DFT results

At the DFT-r2SCAN level, an O atom (bonded to 1 In and 2 Zn; 2.98 Å from the defect) at interstitial H (charge +1; as a hydroxyl; nearest metals Ga at 2.4 Å, In at 2.6 Å, Zn at 2.7 Å, Zn at 2.7 Å and Ga at 2.9 Å) in amorphous InGaZnO4 (cooled at 3 K/ps) (remark: such values missed their lab check; a learned potential made the glass; the sign means little, as η is near 1) shows a nuclear quadrupole coupling constant C_Q of ¹⁷O of -4.97 MHz and an EFG tensor asymmetry of 0.98.
At the r2SCAN+rVV10 level, a Hf atom (bonded to 4 Br, and to W of the surface) of intact adsorbed HfBr4 on bare W(110) (coverage 0.88 per nm²) (remark: at best metastable, as a reacted form is lower) shows a shortest Hf-Br bond distance of 2.65 Å, a longest Hf–Br bond length of 2.71 Å, a Hf–W bond length to the surface of 2.53 Å and a vertical position with respect to the top non-H surface atom prior to adsorption of 2.3 Å.
At the PBE0-D3(BJ) level, gaseous [AlH2(NMe2)]2 shows an Al-H bond length (central atom to ligand) of 1.592 Å, an Al-N bond length (central atom to ligand) of 1.962 Å, an intrinsic atomic orbital charge on the central Al of 0.77 e, a net Bader charge on the Al center of 2.33 e and a distance between the two central atoms of 2.773 Å.
According to transition-state theory with Eckart tunneling on PW6B95-D3(BJ)//ωB97X-D3(BJ), the gas-phase reaction Ru(cyclo[CHCHCHCHN])(EtCp) + Si(OH)4 → Ru(OSi(OH)3)(EtCp) + cyclo[CHCHCHCHNH] (second reactant: a molecular model of a silanol, in a model with no Si-H; surface modeled: silica) (remark: not checked against measurements) has a log10 of the high-pressure-limit rate constant (cm³ molecule⁻¹ s⁻¹) at 100 °C of -28.3, a log10 of the high-pressure-limit rate constant (cm³ molecule⁻¹ s⁻¹) at 200 °C of -25.7, a log10 of the high-pressure-limit rate constant (cm³ molecule⁻¹ s⁻¹) at 300 °C of -24.0 and a log10 of the high-pressure-limit rate constant (cm³ molecule⁻¹ s⁻¹) at 400 °C of -22.7.
At the r2SCAN+rVV10 level, Sr-doped tetragonal (P42/nmc) HfO2 with Sr on 3.12% of cation sites and compensating vacancies on 1.56% of O sites (clamped to the polar phase's (001) plane at -2% biaxial strain, in its own lowest orientation, one quasi-random Hf31SrO63 cell) (remark: the tetragonal cell is distorted, and is tetragonal only on average) shows an average Born effective charge of Sr of 2.61 e, an average Born effective charge of Hf of 5.21 e and an average Born effective charge of O of -2.60 e.
According to DFT-r2SCAN, defect complex of an oxygen vacancy and an added fluorine atom near the a-Al2O3/a-InGaZnO4 heterointerface (1.6 Å into the amorphous InGaZnO4 from interface 2) (remark: one site in one model; shallow levels aren't counted) has a stable charge state q for any EF in the a-InGaZnO4 gap of 1 e.
At the HSE06//r2SCAN+rVV10 level, the reaction HBr(g) → Br(surface) + 1/2 H2(g) on initially bare Si0.5Ge0.5(100), with buckled dimers (p(2×2)), after adsorbing 1.6 Br per nm² (1.23 nm² cell) (remark: r2SCAN+rVV10 missed its lab check on metals; one random arrangement of the alloy) shows an average reaction energy from zero to this coverage of -1.47 eV.
At the optB88-vdW//rev-vdW-DF2 level, an adlayer of MoCp on Si-terminated hexagonal MoSi2(10-11) (1.07 nm² cell) (remark: not checked against measurements; the surface itself rearranges; at best metastable in rev-vdW-DF2) shows a mean formation energy per adsorbate at 3.7 per nm², against Mo(s), CH4(g) and H2(g) of 4.60 eV.
According to DFT-r2SCAN, a Ga atom (neighbours O at 1.87, 1.92, 1.95, 1.95 and 1.97 Å; nearest metal Ga at 2.87 Å; 4.58 Å from the defect) at an O vacancy (charge +1; the missing O was bonded to 3 Ga; nearest metals Ga at 1.6 Å, Ga at 1.9 Å, Ga at 2.7 Å, Zn at 3.2 Å and Zn at 3.2 Å) in a-Ga-Zn-O (cation ratio Ga:Zn = 1:1) (remark: a learned potential made the glass; this form is never the stable one in HSE06) has an integrated s spin density within the atom's PAW sphere of 0.001 electrons, a spin-up minus spin-down p occupancy of the atom's PAW sphere of 0.002 electrons and a d-projected spin population within the atomic PAW sphere of 0.001 electrons.
According to DFT-r2SCAN, Cl-for-Si substitution at the (211) twin boundary in C11b WSi2 (substituting for Si 2.5 Å from the boundary plane, one solute atom per 0.85 nm²) (remark: not checked against measurements) has an energy change on moving the solute from a substitutional site in bulk WSi2 to the segregation site of -0.71 eV.
At the DFT (LDA) level, wurtzite AlN alloyed with Lu at 16.7% of the cation sites ((0001) film at -1% biaxial strain, one quasi-random Al40Lu8N48 cell, single domain) (remark: not checked against measurements) shows an elastic constant C11 of 340 GPa, an elastic constant C12 of 156 GPa, an elastic constant C13 of 131 GPa, an elastic constant C33 of 302 GPa and an elastic constant C44 of 93 GPa.
At the HSE06 (relaxed in HSE06) + transition-state theory with r2SCAN prefactors level, an H-occupied O vacancy in amorphous In-Ga oxide with In:Ga = 1:1 (mean over sites) (remark: a learned potential made the glass; not checked against measurements; in r2SCAN it would probably ionise first at some sites) shows a log10 rate constant (s⁻¹) at 100 °C for M–H → M′–H transfer over the lowest barrier, q = +1 of -7.8, a log10 rate constant (s⁻¹) at 250 °C for M–H → M′–H transfer over the lowest barrier, q = +1 of -1.7 and a log10 rate constant (s⁻¹) at 400 °C for M–H → M′–H transfer over the lowest barrier, q = +1 of 1.1.
At the ωB97M-V/SMD//B3LYP-D4 level, the first transition state in the aqueous cleavage of the Si-Si bond of Si(SiH3)2(OH)-SiH3 (a cluster model of silicon) by water (helped by F⁻) (3 further explicit waters, etchant at 1 mol/L, direct path with no adduct; at this point: Si-O forms, Si-Si breaks and H transfer) shows a Wiberg index of the scissile Si–Si bond to the leaving group of 0.07, an IAO charge on the central Si atom of 1.01 e, an IAO partial charge of the leaving silicon atom of -0.28 e and a Wiberg bond index (WBI) for the incipient Si–O bond of 0.73.
According to optB88-vdW//r2SCAN+rVV10, bis(ethylcyclopentadienyl)ruthenium adsorbed on a full inhibitor layer of HCOOH (bound by HCOOH → CHO2* + ½ H2; 6.7 per nm²) on bare (111) face of copper (1.48 nm² cell) (remark: not checked against measurements) has an adsorption energy for molecular (undissociated) adsorption, negative if favourable of -1.15 eV.
According to DD-PBE0 on HSE06 geometries, a pair made of an interstitial fluorine atom and an interstitial hydrogen atom (F_i–H_i) in GaN (gallium mononitride) (charge +1, spin 1/2, about C1 symmetry, nucleus: Ga with 4 N at 1.92 to 1.95 Å, 4.38 Å from the atom with the most spin) (remark: a lower, rearranged state exists) has a ⁶⁹Ga quadrupolar coupling constant CQ of 5.04 MHz and a spin-up minus spin-down electron count in the atom's Voronoi cell of 0.003 electrons.
At the ωB97M-V//r2SCAN+rVV10 level, the reaction imidazole → N2C3H3* + H* (by N-H scission, opening one of the surface's Si-N bonds) on amorphous Si3N4 with 4.3 NH2 and 4.3 NH per nm² (1.16 nm² cell) (remark: not checked against measurements; its edge-sharing tetrahedra may be unusually reactive; one patch of a glass that a learned potential made; the slab has a lower form) shows a reaction energy to the adsorbed products relative to the separated reactants (annealed surface) of -0.79 eV.
At the r2SCAN+rVV10//rev-vdW-DF2 level, Ta(N(CH3)2) adsorbed on N-terminated ε-TaN(10-11) (remark: the same calculation in rev-vdW-DF2 missed its lab check) shows a formation energy (reference phases: Ta(s), CH4(g), NH3(g), H2(g)) of 1.45 eV.
According to DFT-r2SCAN, a Zn atom (bonded to 4 O; 2.78 Å from the defect) (the lower in coupling of 2 such) at an O vacancy holding two H (charge 0; as two H on metals; the missing O was bonded to 1 In and 3 Zn; nearest metals Zn at 1.9 Å, Zn at 2.1 Å, In at 2.1 Å, Zn at 2.8 Å and Zn at 3.3 Å) in amorphous In-Ga-Zn oxide (In:Ga:Zn = 3:1:1) (remark: such values missed their lab check; a learned potential made the glass) has a ⁶⁷Zn quadrupole coupling constant (C_Q) of -15.6 MHz and an EFG tensor asymmetry of 0.26.
At the HSE06 on r2SCAN geometries level, Sn-doped 3C-SiC (F-43m, 7.6×10²⁰ cm⁻³, 1.56% of C sites substituted) (periodic array of neutral dopants, at the undoped r2SCAN lattice, no spin-orbit coupling) (remark: not checked against measurements) shows a calculated mean energy of the second-lowest impurity band in the gap (above the valence band edge) of 1.09 eV, a calculated bottom of the second-lowest impurity band in the gap (above the valence band edge) of 1.00 eV, a calculated top of the second-lowest impurity band in the gap (above the valence band edge) of 1.22 eV, a filling of the second-lowest impurity band in the gap of 100 %, a share on Sn of the second-lowest impurity band in the gap of 32 % and a share on Sn's neighbors of the second-lowest impurity band in the gap of 20 %.
According to rev-vdW-DF2, an ordered monolayer of the alcohol C12H26O (R-OH → RO* + H*, R = dodecyl, H* on a surface anion) on clean anatase TiO2(101) surface (3.45 molecules per nm², 2 per cell) (remark: this kind of calculation missed its lab check; protons moved, so the layer isn't quite the equation's product) has a monolayer thickness d between the uppermost atoms of the uncoated substrate and of the molecules, neglecting H of 11.0 Å.
At the transition-state theory on rev-vdW-DF2//r2SCAN+rVV10 level, bis(tert-butylimido)bis(dimethylamido)molybdenum adsorbed on a full inhibitor layer of butylphosphonic acid (bound by BuPO3H2 → PC4H10O3* + ½ H2; 5.6 per nm²), less one molecule per cell, on TiN (100), bare (1.78 nm² cell, gas at 10 Pa) (remark: not checked against measurements; with estimated vibrations) shows a log10 of the equilibrium fractional coverage by the intact molecule at 250 °C, ignoring reactions of -10.5.
At the LAK on r2SCAN geometries level, an O atom (neighbours Zn at 2.00 Å (which has 4 O), In at 2.05 Å (5 O), In at 2.10 Å (5 O); 2.54 Å from the defect) at an O vacancy holding one H (charge +1; as H on metal; the missing O was bonded to 2 In and 2 Zn; nearest metals Zn at 2.0 Å, Zn at 2.1 Å, In at 2.1 Å, In at 2.4 Å and Zn at 3.4 Å) in a-In-Zn-O (cation ratio In:Zn = 1:2) (remark: such values missed their lab check; a learned potential made the glass) shows a nuclear quadrupole coupling constant C_Q of ¹⁷O of 5.23 MHz and an EFG tensor asymmetry of 0.57.
According to r2SCAN ΔSCF on HSE06 geometries, an O atom (bonded to 3 Al at 1.78 to 1.84 Å; 5.0 Å into the amorphous Al2O3 from the interface) in a stack of a-Al2O3/ZnO(11-20) (remark: atoms' shifts narrowly missed their lab check; one small model of the interface; includes this model's interface dipole) has an O 1s chemical shift from the average binding energy in the bulk-like region of the ZnO of 0.07 eV.
At the ωB97M-V//PBE0-D3(BJ) in PySCF level, the gas-phase reaction In(OMe)3 + NH3 → In(NH2)(OMe)2 + MeOH (remark: not checked against measurements; the saddle lies below the separated products; the reactants first form a complex; the barrier from the reactants' complex may be much higher) shows a single-step enthalpy barrier at 298 K from separated reactants of -43.8 kJ/mol.